Q: What does OFR2 give for a neutral aluminum-on-tantalum antisite (Al_Ta) (site 2 of 3) in Zr3Ta3Al2C4 (P3m1) (36 atoms per supercell, pure elements as reference) (remark: doubtful: it includes the strain energy of another functional's geometry)?
A: The formation energy E_f is 2.1 eV.

Q: What does DFT (PBEsol) give for a neutral vacancy on the germanium sublattice (V_Ge) (site 4 of 8) in Ge8SSe6Te (P1) (32 atoms per supercell, pure elements as reference) (remark: doubtful)?
A: The formation energy E_f is 0.6 eV.

Task: estimate the DFT (r2SCAN) result for 9M-BaIrO3 (remark: doubtful: the average over energy may be far from the value at the Fermi level itself, and can even change the other way).
Answer: electron spin polarization in an energy window around E_F -37.92 %

Task: estimate the hybrid DFT (HSE06) result for a (110) slab of BaYPt2 (P4/mmm) (t_film = 10.1 Å).
Answer: computed E_gap 0.0 eV